DFT results

| compound | symmetry | method | remark | formation enthalpy [eV atom⁻¹] |
|---|---|---|---|---|
| orthorhombic Hg2ZnTe3 | Imm2, orthorhombic | PBE | - | -0.26 |
| monoclinic WMoSeTe3 | Pm, monoclinic | r2SCAN+rVV10 | doubtful: it includes the strain energy of another functional's geometry | -0.29 |
| hexagonal TaWTe4 | P-6m2, hexagonal | MS2 | doubtful: it includes the strain energy of another functional's geometry | -0.22 |
| monoclinic Au3AgCu2Sn2 | Pm, monoclinic | PET-OMAD-S (machine-learned potential) | - | -0.05 |